DFT results

When an O atom (neighbours Ga at 1.88 Å (which has 4 O), Zn at 1.96 Å (4 O), In at 2.16 Å (4 O), Zn at 2.28 Å (4 O); 2.61 Å from the defect) at an O vacancy holding one H (charge +1; as H on metal; the missing O was bonded to 1 In, 1 Ga and 1 Zn; nearest metals Ga at 1.6 Å, In at 2.1 Å, Zn at 2.4 Å, Zn at 3.2 Å and Zn at 3.3 Å) in amorphous indium gallium zinc oxide with an atomic ratio of In:Ga:Zn = 1:1:2 is calculated with LAK on r2SCAN geometries (remark: such values missed their lab check; a learned potential made the glass), the ¹⁷O C_Q is -2.87 MHz and the electric-field-gradient (EFG) asymmetry η is 0.71.
When intermetallic BaIn (Cmcm, #63) (r2SCAN structure, axes c < a < b) is calculated with r2SCAN + SOC + Boltzmann transport with a constant mean free path (remark: the same calculation in r2SCAN missed its lab check; the mean Hall coefficient's sign depends on the scattering that is assumed), the normal Hall coefficient at 295 K (low field along a, negative for n-type conduction) is 7.37 ×10⁻¹⁰ m³/C, the normal Hall coefficient at 295 K (low field along b, negative for n-type conduction) is 5.93 ×10⁻¹⁰ m³/C, the low-field ordinary R_H (295 K, H ∥ c) is -8.03 ×10⁻¹⁰ m³/C and the low-field ordinary Hall constant at 295 K, averaged over field directions (positive if hole-like) is 1.75 ×10⁻¹⁰ m³/C.
We ran HSE06-D3(BJ)//r2SCAN+rVV10 with a ωB97M-V cluster correction on the etch step (*Si)(*SiH)2SiF + HCl(g) → (*Si)(*SiH)SiClF + *SiH2 (HCl breaking the Si-Si chain bond) on (110) surface of silicon with every outermost atom terminated by a single hydrogen atom (1.25 nm² cell) (remark: not checked against measurements) and found that its initial-state adsorption energy E_ad (negative for binding) is -0.22 eV and its product energy minus the sum of the isolated reactant energies is 0.00 eV.
When anatase TiO2 with 4 Sc for Ti and 4 Ta for Ti in 8 formula units (lowest arrangement found, stress-free, space group P2/c) is calculated with r2SCAN+rVV10 (remark: not checked against measurements), the mean distance between scandium and its coordinating neighbours is 2.088 Å, the minimum Sc bond distance d_min is 2.066 Å, the effective CN of Sc atoms is 6, the largest scandium shift from the ideal position is 0.00 Å, the mean distance between tantalum and its coordinating neighbours is 1.980 Å and the minimum Ta bond distance d_min is 1.916 Å.
When the reaction Ti(CH3)* → Ti* + CH3* on Si-terminated TiSi(210) (axes b < c < a) is calculated with rev-vdW-DF2 (remark: this method puts whole depositions too far uphill), the energy change of the surface reaction, each species adsorbed on its own is 0.71 eV.
When cyclo[C(CHCH₃)CHCHCHCH]* + O* → cyclo[C(CHCH₂)CHCHCHCH]* + OH* on Rh(111) is calculated with RPBE//rev-vdW-DF2, the transition-state energy relative to the separately adsorbed reactants is 1.52 eV.
We ran RPBE//rev-vdW-DF2 on the reaction IrCl(CO)3* + AlI3* → Ir(CO)3* + AlClI3* on Al/Ir-terminated IrAl(110) (remark: the barrier may be far too high, as the path may not begin at the reactant's lowest pose; only an estimate, as no saddle converged) and found that its transition-state energy relative to the separately adsorbed reactants is 0.83 eV.
We ran a collision-limit estimate on PBE0-D3(BJ) on the gas-phase reaction Ir(iPr-amd)3 → Ir(iPr-amd)2 + iPr-amd (iPr-amd: N,N'-diisopropylacetamidinato) (remark: not checked against measurements) and found that its common logarithm of an upper bound on the high-pressure-limit rate constant in s⁻¹ at 200 °C is -9.1, its common logarithm of an upper bound on the high-pressure-limit rate constant in s⁻¹ at 300 °C is -3.5 and its common logarithm of an upper bound on the high-pressure-limit rate constant in s⁻¹ at 400 °C is 0.5.